- Si vacancy near the SiO2-covered polar faces of 4H-SiC, 0.7 Å from the SiO2/4H-SiC(0001) Si-face interface (interface 1), on the 4H-SiC side: r²SCAN (remark: one site in one model; shallow levels aren't counted; the defect moves or rebonds away from this site; includes a wider rearrangement of the stack) stable charge with the Fermi level at the VBM of 4H-SiC 2 e, stable charge with the Fermi level at the CBM of 4H-SiC -3 e